Relaxed structures from a DFT study of interstitial O near the interface of orthorhombic Hf0.5Zr0.5O2(100) on amorphous Al2O3

They can include metastable forms and reference structures, such as a clean host or a free molecule. Learned potentials proposed many of the starting structures, and made any amorphous part.

A periodic cell (Al54Hf25O182Zr25, charge -2), relaxed in r2SCAN:
286
Lattice="11.3069 0 0 0.0483 11.343 0 0 0 24.4208" pbc="T T T"
O 7.106 3.95 0.009
O 6.184 1.597 0.066
O 3.611 8.181 0.108
O 7.525 8.689 0.121
O 4.472 10.79 0.1
O 1.366 3.397 0.158
O 4.691 4.483 0.215
O 8.61 6.112 0.15
O 10.081 10.071 0.386
O 9.024 2.178 0.544
O 11.12 6.437 0.519
O 1.8 10.975 0.529
Zr 6.425 11.096 0.926
Zr 1.907 1.641 1.129
Zr 8.862 4.242 1.142
Zr 4.136 6.389 1.055
Zr 11.101 8.309 1.225
Hf 5.539 3.041 1.45
Hf 1.072 5.059 1.423
Hf 7.548 7.204 1.503
Hf 3.251 9.729 1.456
Hf 9.882 0.602 1.55
O 3.785 1.824 1.784
O 8.166 10.942 1.96
O 10.647 4.042 2.075
O 1.55 8.587 2.063
O 5.933 6.144 2.216
O 9.444 7.91 2.413
O 0.419 1.126 2.493
O 7.31 3.403 2.543
O 2.8 5.628 2.529
O 5.097 10.202 2.459
O 6.066 1.213 2.685
O 3.869 7.99 2.722
O 1.632 3.387 2.775
O 8.372 5.662 2.789
O 10.574 10.26 2.868
O 0.382 6.398 3.096
O 7.097 8.529 3.097
O 2.649 10.932 3.116
O 9.4 1.747 3.225
O 4.878 3.924 3.21
Zr 4.356 0.637 3.72
Zr 8.802 9.648 3.711
Zr 11.151 2.881 3.784
Zr 2.119 7.427 3.793
Zr 6.593 5.123 3.868
Hf 7.563 1.835 4.07
Hf 3.075 4.079 4.112
Hf 9.888 6.36 4.072
Hf 5.331 8.655 4.084
Hf 0.809 10.889 4.104
O 3.175 2.014 4.611
O 0.95 8.853 4.646
O 7.721 11.112 4.614
O 10.008 4.329 4.652
O 5.441 6.612 4.678
O 0.149 1.27 5.126
O 2.416 5.819 5.126
O 9.223 8.088 5.085
O 4.69 10.389 5.109
O 6.946 3.522 5.175
O 5.805 1.299 5.359
O 1.318 3.545 5.402
O 8.103 5.822 5.367
O 3.561 8.125 5.373
O 10.374 10.36 5.444
O 8.842 2.007 5.826
O 4.355 4.286 5.825
O 11.134 6.557 5.806
O 6.636 8.848 5.779
O 2.095 11.077 5.823
Zr 1.949 1.782 6.416
Zr 8.762 4.077 6.419
Zr 4.239 6.363 6.413
Zr 11.008 8.626 6.428
Zr 6.517 10.902 6.396
Hf 9.976 0.599 6.743
Hf 5.503 2.873 6.746
Hf 0.979 5.141 6.731
Hf 7.782 7.416 6.703
Hf 3.265 9.697 6.742
O 6.101 6.234 7.219
O 3.789 1.716 7.282
O 10.601 3.974 7.288
O 1.546 8.582 7.295
O 8.318 10.805 7.31
O 0.459 1.098 7.728
O 2.751 5.655 7.707
O 7.271 3.409 7.752
O 9.531 7.935 7.761
O 5.054 10.202 7.775
O 6.154 1.156 8.024
O 8.475 5.664 7.976
O 3.921 7.955 7.988
O 1.624 3.384 8.057
O 10.64 10.191 8.061
O 0.4 6.285 8.439
O 7.158 8.497 8.403
O 9.408 1.769 8.472
O 4.907 3.972 8.48
O 2.683 10.812 8.48
Zr 6.658 5.161 9.012
Zr 2.146 7.383 9.029
Zr 4.394 0.589 9.053
Zr 11.12 2.855 9.069
Zr 8.806 9.691 9.142
Hf 0.832 10.798 9.312
Hf 7.623 1.861 9.425
Hf 3.115 3.994 9.383
Hf 9.92 6.371 9.367
Hf 5.404 8.588 9.4
O 5.394 6.541 9.787
O 3.183 1.958 9.948
O 0.954 8.805 9.93
O 10.043 4.343 9.968
O 7.71 11.203 9.95
O 2.473 5.728 10.239
O 0.203 1.174 10.289
O 7.042 3.602 10.336
O 9.374 8.088 10.413
O 4.762 10.335 10.438
O 8.088 5.905 10.543
O 3.542 8.071 10.642
O 5.737 1.374 10.702
O 1.299 3.481 10.737
O 10.263 10.432 10.665
O 6.939 8.933 10.902
O 8.904 2.011 11.163
O 4.382 4.218 11.199
O 11.177 6.569 11.166
O 2.136 10.91 11.185
Zr 1.843 1.533 11.562
Zr 4.173 6.283 11.609
Zr 8.625 4.158 11.668
Zr 11.084 8.749 11.699
Zr 6.468 10.877 11.691
Hf 0.852 5.049 11.954
Hf 7.958 7.441 11.978
Hf 9.98 0.575 12.228
Hf 5.297 2.726 12.245
Hf 3.386 9.515 12.168
O 5.986 6.881 12.282
O 10.449 4.128 12.649
O 2.486 5.824 12.745
O 3.364 1.998 12.786
O 8.341 10.769 12.765
O 0.331 1.641 12.939
O 1.51 8.448 12.877
O 5.28 9.663 12.924
O 7.084 3.341 12.957
O 8.322 5.702 13.089
O 9.749 8.03 13.128
O 11.193 10.382 13.055
O 5.876 0.905 13.223
O 3.881 7.645 13.315
Al 5.623 7.88 13.833
Al 10.928 2.986 13.944
O 1.35 3.845 13.854
O 7.406 8.247 13.86
O 2.849 10.379 13.942
O 9.375 1.999 13.951
O 4.48 3.754 14.139
Al 2.254 7.077 14.064
Al 2.892 2.954 14.2
Al 8.294 9.747 14.226
Al 1.118 9.799 14.296
Al 7.852 2.735 14.404
O 0.488 6.289 14.407
Al 7.738 5.844 14.746
O 5.964 6.106 14.749
Al 10.4 7.375 14.687
Al 5.983 0.423 14.906
Al 4.572 5.134 15.21
O 2.432 8.339 15.341
O 0.04 8.678 15.333
O 7.133 10.51 15.344
O 8.067 4.196 15.411
Al 1.04 4.885 15.414
O 2.832 5.653 15.378
Al 3.799 9.707 15.357
O 6.834 1.85 15.513
O 5.193 8.532 15.47
O 9.451 10.09 15.476
O 2.292 2.337 15.644
O 10.808 3.89 15.579
O 9.057 6.691 15.687
O 0.873 11.05 15.698
O 4.593 0.02 15.822
Al 1.673 1.033 16.543
Al 10.951 10.007 16.511
Al 9.364 4.025 16.63
Al 8.292 10.383 16.822
Al 6.192 8.249 16.927
O 4.551 4.888 16.972
O 3.107 9.943 16.984
Al 2.14 8.55 17.09
Al 7.317 1.996 17.195
O 9.076 2.35 17.196
O 1.196 5.215 17.239
O 7.927 8.678 17.294
O 6.714 6.519 17.355
Al 2.982 5.598 17.481
Al 8.597 6.939 17.624
Al 4.271 11.109 17.579
O 9.885 10.92 17.691
O 7.372 0.331 17.773
O 0.494 1.519 17.789
O 2.827 0.875 17.894
Al 6.057 4.907 17.893
O 3.089 7.308 17.86
O 0.644 9.147 17.852
O 5.405 9.456 17.912
O 6.493 3.231 17.991
O 8.914 5.091 17.964
Al 10.139 1.257 18.139
O 10.326 7.094 18.314
Al 0.249 5.826 18.62
O 5.09 0.328 19.015
Al 1.653 1.123 19.213
O 3.104 5.3 19.323
Al 11.331 8.323 19.318
Al 6.917 0.072 19.47
O 1.202 6.976 19.546
Al 4.987 9.197 19.567
O 10.812 4.686 19.743
O 5.887 4.986 19.65
O 7.967 6.833 19.735
O 10.115 2.047 19.765
O 1.633 2.84 19.838
Al 3.056 7.209 19.777
Al 9.015 5.147 19.931
O 4.979 7.472 19.883
O 3.224 9.186 19.876
O 0.552 11.226 20.041
O 8.653 0.112 20.245
O 9.831 8.898 20.165
O 4.437 2.849 20.314
O 8.12 3.69 20.327
Al 3.025 3.864 20.28
O 6.754 1.631 20.371
Al 11.309 3.154 20.41
Al 6.263 3.393 20.384
Al 6.308 6.487 20.357
O 6.37 9.995 20.356
O 2.805 0.541 20.52
Al 4.487 1.098 20.461
Al 8.541 1.932 20.671
Al 10.231 10.607 20.653
Al 2.056 10.247 20.75
O 0.831 8.941 20.984
Al 8.895 7.7 21.139
O 9.322 5.992 21.556
O 3.049 7.15 21.826
O 5.024 0.315 21.994
O 2.495 4.285 21.972
O 7.743 8.722 22.049
O 0.15 2.738 22.126
O 6.425 6.277 22.091
Al 6.336 10.294 22.097
O 6.168 3.561 22.231
O 8.678 2.073 22.442
Al 0.262 8.113 22.406
O 2.78 10.099 22.431
O 10.308 10.55 22.42
O 0.46 6.35 22.451
O 5.3 8.908 22.588
Al 2.118 5.896 22.661
Al 3.594 8.554 22.795
Al 1.738 2.961 22.905
O 9.861 7.977 22.92
Al 3.641 0.144 23.098
Al 6.592 7.795 23.128
Al 7.179 2.515 23.312
Al 10.049 5.997 23.286
O 2.703 1.593 23.379
Al 10.143 2.456 23.444
Al 6.037 4.997 23.392
Al 8.857 9.586 23.404
O 7.434 10.869 23.398
O 10.023 4.221 23.773
O 0.816 8.922 23.836
Al 0.252 10.668 23.816
O 11.142 1.084 24.228
O 5.91 6.693 24.339
O 2.408 5.835 24.391

A periodic cell (Al54Hf25O182Zr25), relaxed in r2SCAN:
286
Lattice="11.3069 0 0 0.0483 11.343 0 0 0 24.4208" pbc="T T T"
O 7.109 3.95 0.03
O 6.185 1.591 0.082
O 8.615 6.114 0.15
O 3.615 8.179 0.118
O 7.523 8.696 0.132
O 4.486 10.774 0.099
O 1.38 3.399 0.155
O 4.69 4.479 0.225
O 10.081 10.074 0.392
O 8.998 2.173 0.523
O 11.122 6.442 0.512
O 1.811 10.982 0.533
Zr 6.425 11.092 0.935
Zr 1.908 1.645 1.137
Zr 8.864 4.244 1.142
Zr 4.136 6.386 1.057
Zr 11.1 8.31 1.24
Hf 1.074 5.061 1.411
Hf 5.538 3.037 1.457
Hf 7.544 7.204 1.506
Hf 3.252 9.732 1.462
Hf 9.876 0.61 1.558
O 3.785 1.816 1.799
O 8.167 10.943 1.97
O 10.651 4.037 2.067
O 1.55 8.596 2.067
O 5.925 6.152 2.227
O 9.437 7.914 2.42
O 0.417 1.131 2.506
O 2.792 5.634 2.527
O 5.09 10.208 2.473
O 7.307 3.406 2.556
O 6.066 1.213 2.694
O 3.866 7.992 2.727
O 1.632 3.39 2.774
O 8.37 5.662 2.784
O 10.575 10.263 2.863
O 0.371 6.411 3.087
O 7.09 8.53 3.105
O 2.645 10.934 3.126
O 9.394 1.755 3.227
O 4.872 3.926 3.217
Zr 4.349 0.643 3.717
Zr 8.795 9.66 3.705
Zr 11.147 2.892 3.78
Zr 2.112 7.433 3.786
Zr 6.587 5.127 3.863
Hf 7.555 1.843 4.071
Hf 3.069 4.085 4.108
Hf 9.877 6.373 4.063
Hf 5.322 8.66 4.083
Hf 0.802 10.901 4.098
O 3.165 2.019 4.619
O 0.938 8.863 4.64
O 7.706 11.117 4.62
O 9.999 4.34 4.653
O 5.431 6.617 4.687
O 0.141 1.283 5.138
O 2.409 5.826 5.127
O 9.211 8.098 5.086
O 4.679 10.397 5.125
O 6.935 3.532 5.189
O 5.796 1.308 5.366
O 1.308 3.554 5.4
O 8.086 5.838 5.358
O 3.548 8.135 5.372
O 10.356 10.377 5.43
O 8.832 2.021 5.832
O 4.34 4.29 5.837
O 11.124 6.567 5.802
O 6.618 8.858 5.793
O 2.076 11.084 5.837
Zr 1.95 1.792 6.405
Zr 8.747 4.092 6.404
Zr 4.223 6.371 6.401
Zr 11.006 8.638 6.397
Zr 6.501 10.909 6.385
Hf 9.978 0.621 6.723
Hf 5.493 2.879 6.744
Hf 0.966 5.15 6.716
Hf 7.768 7.428 6.692
Hf 3.258 9.705 6.736
O 6.085 6.254 7.23
O 3.786 1.709 7.287
O 10.589 3.978 7.288
O 1.537 8.585 7.282
O 8.311 10.827 7.302
O 0.454 1.116 7.745
O 2.736 5.66 7.713
O 7.262 3.416 7.773
O 9.522 7.957 7.752
O 5.048 10.205 7.803
O 8.467 5.673 7.945
O 6.143 1.161 8.04
O 3.9 7.962 7.985
O 10.644 10.21 8.031
O 1.618 3.393 8.05
O 0.382 6.293 8.438
O 7.16 8.51 8.429
O 9.398 1.771 8.49
O 4.893 3.977 8.488
O 2.682 10.812 8.498
Zr 11.114 2.872 9.046
Zr 6.624 5.18 8.994
Zr 2.124 7.395 9.003
Zr 4.383 0.593 9.053
Zr 8.826 9.733 9.076
Hf 9.883 6.413 9.319
Hf 0.817 10.838 9.294
Hf 7.597 1.871 9.415
Hf 3.096 4.025 9.365
Hf 5.378 8.6 9.386
O 5.349 6.548 9.794
O 3.179 1.983 9.925
O 0.933 8.824 9.898
O 10.053 4.376 9.971
O 7.707 11.204 9.963
O 2.442 5.747 10.245
O 0.18 1.208 10.319
O 6.989 3.601 10.376
O 9.32 8.134 10.388
O 8.054 5.925 10.458
O 4.735 10.35 10.508
O 10.3 10.457 10.629
O 5.728 1.367 10.735
O 1.296 3.505 10.732
O 3.518 8.086 10.654
O 6.804 8.942 10.943
O 8.87 2.038 11.177
O 4.361 4.244 11.231
O 11.119 6.615 11.168
O 2.092 10.932 11.187
Zr 1.876 1.578 11.534
Zr 8.638 4.179 11.589
Zr 4.102 6.293 11.623
Zr 11.071 8.781 11.637
Zr 6.519 10.895 11.709
Hf 0.794 5.078 11.917
Hf 7.893 7.476 11.891
Hf 3.379 9.569 12.102
Hf 10.023 0.638 12.172
Hf 5.347 2.768 12.238
O 5.907 6.888 12.285
O 10.444 4.128 12.663
O 2.376 5.929 12.742
O 8.455 10.736 12.705
O 3.435 1.978 12.754
O 1.504 8.549 12.784
O 8.282 5.72 12.936
O 0.401 1.663 12.95
O 7.087 3.479 13.053
O 9.685 8.129 13.096
O 11.127 10.387 13.113
O 6.147 0.959 13.236
O 5.182 9.842 13.163
O 3.808 7.75 13.432
O 7.347 8.383 13.678
Al 5.622 7.852 13.836
O 9.441 1.973 13.928
O 1.368 3.88 13.934
O 2.861 10.46 13.904
Al 10.967 3.001 13.967
Al 2.103 7.183 14.032
O 4.401 3.799 14.141
Al 8.678 9.539 14.059
Al 2.886 2.895 14.181
Al 1.195 9.933 14.201
Al 7.945 2.729 14.391
O 0.313 6.371 14.387
Al 7.489 5.565 14.474
O 5.835 6.086 14.696
Al 10.214 7.397 14.716
Al 6.415 0.358 14.867
Al 4.226 9.955 14.992
Al 4.418 5.181 15.194
O 8.529 6.884 15.189
O 1.553 8.424 15.289
O 7.788 10.56 15.283
O 8.103 4.208 15.402
Al 0.952 4.997 15.415
O 2.726 5.835 15.368
O 10.044 9.084 15.392
O 7.008 1.84 15.532
O 5.337 8.549 15.459
O 2.386 2.088 15.556
O 10.796 3.912 15.6
O 0.787 10.976 15.659
O 5.068 11.328 15.806
O 9.466 6.454 16.269
Al 1.687 0.898 16.507
O 3.257 9.897 16.515
Al 11.022 9.964 16.605
Al 9.361 4.16 16.682
O 4.461 4.921 16.948
Al 6.19 8.155 16.964
Al 2.202 8.622 16.952
Al 8.241 10.325 16.979
Al 7.354 2.025 17.224
O 9.095 2.426 17.236
O 1.152 5.258 17.256
O 6.688 6.476 17.426
O 7.923 8.643 17.378
O 9.844 10.958 17.444
Al 2.925 5.662 17.493
Al 4.356 10.972 17.485
O 0.517 1.432 17.74
O 7.351 0.327 17.786
O 3.092 7.379 17.782
O 0.688 9.113 17.821
O 2.8 0.591 17.854
O 6.433 3.231 17.937
Al 5.962 4.885 17.912
O 5.379 9.4 17.904
Al 8.548 6.904 17.951
Al 10.148 1.296 18.103
O 8.887 5.039 18.163
O 10.329 7.065 18.535
Al 0.282 5.818 18.721
O 5.069 0.258 19.001
Al 1.673 1.062 19.176
O 3.11 5.321 19.301
Al 0.07 8.324 19.385
Al 6.903 0.08 19.488
O 1.272 6.997 19.559
Al 4.998 9.225 19.589
O 10.149 2.04 19.749
O 5.879 4.965 19.681
O 1.67 2.806 19.76
O 10.88 4.659 19.839
O 7.933 6.903 19.77
Al 3.082 7.245 19.78
O 3.221 9.21 19.829
O 4.974 7.485 19.877
Al 9.072 5.072 20.026
O 0.551 11.184 19.989
O 8.688 0.118 20.167
Al 3.037 3.861 20.249
O 9.846 8.938 20.174
O 4.442 2.832 20.305
Al 4.48 1.076 20.442
O 6.759 1.623 20.36
Al 0.065 3.099 20.419
O 8.118 3.66 20.39
Al 6.287 6.482 20.376
O 6.408 9.983 20.357
O 2.794 0.54 20.516
Al 6.261 3.383 20.452
Al 8.56 1.92 20.669
Al 10.245 10.624 20.682
Al 2.073 10.244 20.763
O 0.85 8.938 21.009
Al 8.914 7.726 21.163
O 9.311 6.004 21.571
O 3.059 7.16 21.822
O 2.492 4.28 21.937
O 5.028 0.293 21.972
O 0.192 2.69 22.128
O 6.419 6.264 22.102
O 7.748 8.732 22.069
Al 6.348 10.281 22.107
O 6.177 3.529 22.272
O 8.705 2.038 22.437
O 0.465 6.351 22.445
Al 0.281 8.112 22.437
O 2.799 10.096 22.43
O 10.324 10.583 22.434
Al 2.126 5.893 22.644
O 5.306 8.894 22.578
Al 3.604 8.549 22.812
Al 1.773 2.958 22.911
O 9.872 7.993 22.911
Al 3.662 0.142 23.104
Al 6.598 7.787 23.138
Al 10.058 5.995 23.299
O 2.732 1.592 23.389
Al 10.163 2.446 23.442
Al 7.229 2.495 23.358
Al 6.038 4.984 23.41
Al 8.856 9.595 23.426
O 7.44 10.878 23.402
O 10.032 4.213 23.763
Al 0.26 10.677 23.838
O 0.825 8.931 23.856
O 11.149 1.093 24.258
O 2.413 5.831 24.375
O 5.917 6.688 24.35

A periodic cell (Al54Hf25O182Zr25), relaxed in r2SCAN:
286
Lattice="11.3069 0 0 0.0483 11.343 0 0 0 24.4208" pbc="T T T"
O 7.118 3.954 0.006
O 6.196 1.602 0.063
O 3.629 8.188 0.114
O 7.539 8.697 0.118
O 4.492 10.79 0.096
O 1.385 3.408 0.155
O 4.702 4.486 0.209
O 8.621 6.122 0.151
O 10.092 10.086 0.387
O 9.03 2.186 0.532
O 11.131 6.454 0.514
O 1.814 10.987 0.538
Zr 6.432 11.103 0.924
Zr 4.143 6.389 1.048
Zr 1.909 1.651 1.131
Zr 8.866 4.25 1.134
Zr 11.104 8.322 1.232
Hf 5.541 3.043 1.442
Hf 1.074 5.068 1.41
Hf 9.884 0.614 1.548
Hf 7.55 7.212 1.5
Hf 3.256 9.737 1.456
O 3.787 1.821 1.796
O 8.172 10.947 1.968
O 10.649 4.053 2.078
O 1.552 8.599 2.068
O 5.928 6.161 2.219
O 9.439 7.919 2.416
O 0.417 1.134 2.5
O 7.305 3.409 2.543
O 2.793 5.638 2.524
O 5.093 10.211 2.468
O 6.067 1.214 2.684
O 3.866 7.996 2.73
O 1.63 3.391 2.773
O 8.365 5.668 2.791
O 10.579 10.261 2.865
O 0.37 6.411 3.098
O 7.091 8.532 3.11
O 2.647 10.932 3.13
O 9.394 1.752 3.227
O 4.87 3.932 3.208
Zr 4.349 0.642 3.712
Zr 8.799 9.658 3.703
Zr 11.142 2.892 3.777
Zr 2.111 7.431 3.784
Zr 6.582 5.127 3.857
Hf 7.554 1.838 4.061
Hf 3.066 4.082 4.102
Hf 9.875 6.368 4.065
Hf 5.32 8.656 4.082
Hf 0.804 10.894 4.099
O 3.164 2.016 4.622
O 7.701 11.11 4.622
O 9.99 4.336 4.66
O 5.427 6.611 4.689
O 0.936 8.857 4.651
O 0.137 1.274 5.136
O 2.401 5.82 5.124
O 9.204 8.092 5.09
O 4.677 10.389 5.124
O 6.928 3.524 5.175
O 5.79 1.3 5.36
O 1.298 3.549 5.398
O 8.079 5.832 5.381
O 3.543 8.127 5.382
O 10.351 10.367 5.436
O 8.825 2.013 5.83
O 4.334 4.286 5.836
O 11.115 6.563 5.811
O 6.608 8.845 5.814
O 2.073 11.075 5.846
Zr 1.936 1.783 6.405
Zr 8.73 4.078 6.407
Zr 4.213 6.363 6.403
Zr 10.992 8.627 6.4
Zr 6.492 10.901 6.385
Hf 9.967 0.609 6.724
Hf 5.475 2.865 6.732
Hf 0.953 5.14 6.714
Hf 7.749 7.416 6.71
Hf 3.251 9.694 6.744
O 6.068 6.25 7.245
O 3.772 1.697 7.297
O 10.569 3.976 7.295
O 1.523 8.578 7.299
O 8.301 10.807 7.308
O 0.44 1.099 7.748
O 2.716 5.656 7.708
O 7.237 3.402 7.756
O 9.503 7.944 7.766
O 5.04 10.191 7.808
O 6.13 1.143 8.032
O 1.596 3.379 8.041
O 8.436 5.661 7.994
O 3.893 7.951 8.005
O 10.626 10.195 8.046
O 0.356 6.283 8.449
O 9.375 1.763 8.482
O 4.878 3.964 8.484
O 7.145 8.495 8.482
O 2.672 10.781 8.519
Zr 11.085 2.866 9.044
Zr 6.599 5.154 9.009
Zr 2.104 7.38 9.005
Zr 4.381 0.56 9.059
Zr 8.817 9.713 9.087
Hf 9.866 6.396 9.341
Hf 0.805 10.801 9.307
Hf 7.571 1.855 9.404
Hf 3.08 3.977 9.356
Hf 5.358 8.569 9.418
O 5.33 6.523 9.819
O 3.155 1.935 9.925
O 0.893 8.786 9.923
O 10.062 4.384 9.996
O 7.69 11.168 9.968
O 2.401 5.7 10.231
O 0.135 1.182 10.316
O 6.997 3.59 10.341
O 9.272 8.113 10.428
O 4.713 10.312 10.522
O 8.036 5.898 10.552
O 5.713 1.335 10.739
O 1.281 3.451 10.706
O 3.475 8.048 10.664
O 10.316 10.423 10.672
O 8.865 2.054 11.135
O 6.767 8.871 11.07
O 4.31 4.186 11.222
O 11.086 6.625 11.189
O 2.032 10.891 11.213
Zr 1.847 1.541 11.528
Zr 4.045 6.239 11.62
Zr 8.592 4.168 11.671
Zr 11.021 8.731 11.664
Zr 6.511 10.857 11.752
Hf 0.77 5.045 11.851
Hf 7.862 7.389 11.954
Hf 9.983 0.695 12.096
Hf 3.365 9.533 12.123
Hf 5.298 2.715 12.253
O 5.853 6.761 12.329
O 10.448 4.137 12.637
O 8.457 10.789 12.646
O 2.284 5.927 12.729
O 3.391 1.902 12.759
O 1.419 8.583 12.843
O 0.357 1.629 12.947
O 7.046 3.411 12.966
O 8.313 5.686 13.105
O 9.612 8.12 13.181
O 5.169 9.765 13.168
O 6.147 0.898 13.26
O 10.909 10.362 13.323
O 3.735 7.678 13.391
O 9.365 2.078 13.874
Al 10.934 3.006 13.948
O 1.346 3.849 13.908
Al 5.452 7.588 13.936
O 2.859 10.448 13.902
O 7.26 7.797 13.972
O 4.378 3.733 14.1
Al 2.066 7.147 14.078
Al 9.184 9.871 14.089
Al 2.85 2.859 14.159
Al 1.188 9.912 14.27
Al 7.872 2.836 14.397
O 0.313 6.402 14.514
O 7.608 9.058 14.582
Al 7.65 5.871 14.764
O 5.835 5.953 14.791
Al 10.186 7.406 14.803
Al 6.628 0.356 14.876
Al 4.289 9.967 14.96
Al 4.427 5.043 15.235
O 1.684 8.425 15.329
O 8.299 11.007 15.321
O 8.065 4.246 15.439
Al 0.974 4.964 15.421
O 2.753 5.763 15.353
O 6.919 1.943 15.534
O 5.177 8.43 15.483
O 10.257 9.063 15.508
O 2.42 2.116 15.586
O 10.796 3.908 15.585
O 0.836 11.005 15.7
O 8.947 6.641 15.784
O 5.29 11.21 15.804
Al 1.752 0.912 16.542
O 3.299 10.015 16.493
Al 9.363 4.075 16.648
Al 11.148 9.992 16.723
Al 6.175 8.207 16.947
O 4.452 4.836 16.989
Al 2.338 8.668 16.967
Al 8.366 10.378 16.978
Al 7.362 2.029 17.216
O 9.12 2.386 17.235
O 1.187 5.222 17.248
O 6.683 6.508 17.377
O 7.905 8.719 17.353
Al 2.944 5.649 17.516
Al 4.436 11.013 17.478
O 9.949 10.922 17.598
Al 8.594 6.947 17.697
O 7.406 0.337 17.788
O 0.566 1.449 17.763
O 3.149 7.37 17.788
O 2.876 0.655 17.886
Al 5.983 4.902 17.896
O 0.868 9.188 17.894
O 5.361 9.414 17.916
O 6.507 3.253 17.998
O 8.998 5.126 18.015
Al 10.198 1.298 18.141
O 10.383 7.189 18.268
Al 0.239 5.862 18.614
O 5.137 0.314 18.985
Al 1.717 1.101 19.202
O 3.139 5.349 19.329
Al 0.115 8.345 19.345
Al 6.95 0.098 19.489
O 1.253 6.982 19.522
Al 5.018 9.224 19.602
O 5.897 5 19.659
O 8.006 6.863 19.711
O 10.184 2.08 19.757
O 1.688 2.845 19.782
O 10.862 4.723 19.776
Al 3.093 7.242 19.785
O 3.246 9.212 19.843
O 5.009 7.495 19.891
Al 9.057 5.146 19.959
O 0.587 11.216 20.02
O 8.728 0.14 20.179
O 9.887 8.922 20.152
O 4.471 2.852 20.282
O 8.151 3.699 20.322
Al 3.068 3.884 20.262
Al 4.523 1.099 20.433
O 6.8 1.642 20.372
Al 0.075 3.181 20.408
Al 6.294 3.404 20.386
Al 6.341 6.502 20.351
O 6.425 10.007 20.353
O 2.839 0.554 20.526
Al 8.594 1.958 20.661
Al 10.277 10.623 20.672
Al 2.096 10.259 20.759
O 0.88 8.942 20.994
Al 8.936 7.729 21.139
O 9.334 6.015 21.557
O 3.071 7.171 21.82
O 5.056 0.317 21.973
O 2.524 4.294 21.951
O 7.771 8.739 22.046
O 0.198 2.748 22.12
O 6.464 6.284 22.083
Al 6.366 10.299 22.102
O 6.196 3.561 22.226
O 8.716 2.079 22.431
O 0.481 6.361 22.444
Al 0.295 8.122 22.422
O 2.816 10.11 22.43
O 10.339 10.572 22.426
Al 2.14 5.905 22.646
O 5.326 8.911 22.574
Al 3.622 8.563 22.806
Al 1.782 2.974 22.907
O 9.888 7.997 22.912
Al 3.678 0.161 23.091
Al 6.618 7.797 23.123
Al 7.213 2.514 23.313
Al 10.068 6.01 23.289
O 2.736 1.603 23.387
Al 10.176 2.47 23.438
Al 6.056 5.001 23.384
Al 8.875 9.598 23.412
O 7.459 10.883 23.399
O 10.044 4.233 23.771
O 0.837 8.938 23.849
Al 0.274 10.683 23.829
O 11.163 1.101 24.236
O 5.92 6.695 24.329
O 2.42 5.841 24.378
